When Na_{Ir} in IrO2 in P42/mnm (substitution level 1/8) is calculated with rMS-RPBEl, the energy of substitution is -0.6 eV. We ran HISS on HfPdAu2 in Pmmn and found that its density of states within about 0.2 eV of the Fermi energy is 0.283 states/eV per atom. We ran r2SCAN+SOC on La3SnSb2 in Immm and found that its mean atomic volume is 35 A^3/atom. When Ba2TaAs3 (100) in Cmcm (19.2 Å thin film) is calculated with HSE06, the WF is 2.0 eV. We ran PBEsol on a neutral Ge vacancy in LaCoGe in P4/nmm (24-atom cell) (remark: doubtful) and found that its M_tot per cell is 0.768 Bohr magnetons. When Ta2WMn (001) in Pmma (8.8 Å thin film) is calculated with PBEsol+DMFT, the maximum dynamically screened moment of a d shell in the paramagnetic state is 0.235 Bohr magnetons, the maximum equal-time d-shell moment is 1.856 Bohr magnetons and the effective mass enhancement is 1.125. When Se substituting for S in NbS in P-6m2 (3.7% Se) is calculated with r2SCAN, the unit-cell edge length a is 3.306 Å, the c-axis length is 3.320 Å, the average nearest-neighbor distance at the 6-coordinate dopant site is 2.595 Å and the change in cell volume per atom is 0.515 %. When L10 VPt (110) (17.0 Å thin film) is calculated with BEEF-vdW, the surface formation energy is 2.6 J m⁻². When a neutral Cu-on-Ti antisite in TiCu2Ge in P4/mmm (32-atom cell, from the pure elements) is calculated with PBEsol, the formation enthalpy is 1.7 eV. We ran PBEsol on Sb_{S} in Sc2CS in P63/mmc (substitution level 1/8) and found that its energy of substitution is 4.1 eV. When Ru_{Si} in ε-FeSi in P213 (substitution level 1/16) is calculated with r2SCAN (remark: doubtful: the moment doesn't fit the electron count, so bands are partly filled on this k-mesh), the M_tot per cell is 22.7 Bohr magnetons and the largest on-site spin moment is 2.350 Bohr magnetons. When a (10-10) film of Mn2Ge (about 14 Å thick, with iron in place of the outermost manganese) is calculated with HSE06, the density of states within about 0.2 eV of the Fermi energy is 0.334 states/eV per atom, the spin polarization around the Fermi energy is -22.83 % and the largest on-site spin moment is 3.777 Bohr magnetons. When Hf4Cu4Sn2Si2AsP3 in Fmm2 is calculated with HSE06, the calculated band gap Eg is 0.0 eV. We ran r2SCAN+SOC on Au4CuGa2 in Pbam (remark: doubtful: it includes the strain energy of another functional's geometry) and found that its enthalpy of formation is -0.1 eV atom⁻¹. When S substituting for Se (site 4 of 7) in Pb6Sn2Se7Te in Pm (1 in 14) is calculated with vdW-DF3-opt2, the calculated largest spacing between adjacent energy levels near the Fermi level is 0.289 eV and the calculated highest occupied to lowest unoccupied eigenvalue gap is 0.289 eV. We ran PBEsol on C_{O} (5-fold site) in Ca2SnO4 in Pbam (substitution level 1/32) and found that its M_tot per cell is 2 Bohr magnetons and its largest on-site spin moment is 1.155 Bohr magnetons.